{"formula": "WMo2Ge4Si2", "sg": "Fmm2", "case": "(010) surface, 12.1 Å film", "xc": "DFT (LDA)", "E_vac − EF [eV]": 4.72}
{"formula": "hafnium diantimonide(101) surface", "sg": "I4/mcm", "case": "9.0 Å film", "xc": "hybrid DFT (HSE06)", "remark": "doubtful: it includes the strain energy of another functional's geometry", "surface energy per unit area [J m-2]": 0.75}
{"formula": "Rh3Ge2", "sg": "P-3m1", "case": "silicon substitutional on germanium, 1 in 12", "xc": "N12", "remark": "doubtful", "average DOS within approximately ±0.4 eV of the Fermi level [states/eV per atom]": 0.325}
{"formula": "K2CaBr4(100) surface", "sg": "C2/m", "case": "18.3 Å film", "xc": "DFT (r2SCAN)", "surface energy per unit area [J m-2]": 0.17}
{"formula": "MgYPt2Si2(11-20) surface", "sg": "P-3m1", "case": "8.4 Å film", "xc": "DFT (PBEsol)", "surface energy per unit area [J m-2]": 1.55}
{"formula": "Zr3TaSi2", "sg": "Fmm2", "case": "neutral tantalum monovacancy, 36-atom cell, from the pure elements", "xc": "SCAN+rVV10", "remark": "doubtful: it includes the strain energy of another functional's geometry", "ΔEf [eV]": 3.88}
{"formula": "BaMnCoP2(100) surface", "sg": "I-4m2", "case": "7.6 Å film", "xc": "DFT (r2SCAN)", "remark": "doubtful", "net magnetic moment μ [μ_B/atom]": 0.54}
{"formula": "In4GaP4As(100) surface", "sg": "Imm2", "case": "4.1 Å film", "xc": "DFT (r2SCAN)", "surface energy per unit area [J m-2]": 0.57}